DFT results

Formula; Symmetry; System; Functional; Remark; Result
Mo3Al; Pm-3n; Ta dissolved, chemical-potential range limited by precipitation of the pure elements or by vacancies forming spontaneously, without other compounds as competing phases; r2SCAN; "this method missed its lab check; this route is in doubt"; "activation energy for Mo-vacancy-mediated diffusion at equilibrium under Mo-rich conditions, referenced to the most stable site 6.91 eV; equilibrium activation energy Q for diffusion via Mo vacancies in the Al-rich limit, measured from its lowest-energy site 6.57 eV"
reaction Mo(N(CH3)2)4* → Mo(CH3NCH2)(N(CH3)2)3* + H* on Mo(321) precovered with 6.6 CO per nm²; -; slab area 1.67 × 10⁻¹⁴ cm² per cell; harmonic transition-state theory on optB88-vdW//rev-vdW-DF2; "the same calculation in rev-vdW-DF2 missed its lab check on clean surfaces' barriers; may be too fast, as any rise to the separated fragments isn't counted"; log10 γ (reaction probability per gas-phase collision with the surface, no blocking by the layer, 300 °C) 0.0
a single Ag adatom at a B step (with a triangular microfacet) of Pd(111); -; -; transition-state theory on PBEsol; "the same calculation in r2SCAN+rVV10 missed its lab check on barriers; the program warned about an electronic state"; "jump rate per path parallel to the step at its foot, 25 °C 660000 s⁻¹; jump rate per path parallel to the step at its foot, 100 °C 1.3e+07 s⁻¹; jump rate per path parallel to the step at its foot, 250 °C 3.8e+08 s⁻¹; jump rate per path parallel to the step at its foot, 400 °C 2.5e+09 s⁻¹"
α-cristobalite SiO2(101) surface with 4.9 single silanol groups per nm²; -; "band of the Al-O stretch of OH bonded to Al and Hf (mixed with the Hf-O stretch of OH bonded to Al and Hf; Hf-O stretch of OH bonded to Hf and Si; one mode per cell) at the reacting site after the step Hf-O-H* + AlMe3 → Hf-O-AlMe2* + CH4 (earlier: HfCl4 binds at O-H and loses Cl as HCl, then H2O replaces the grafted group's Cl with OH, releasing HCl (three times)), computational cell 1.6 nm² in area"; rev-vdW-DF2; "not checked against measurements; the product may have lower forms; less sure, as it couples to atoms that were held"; IR intensity per cell with the field normal to the surface 4.2 km/mol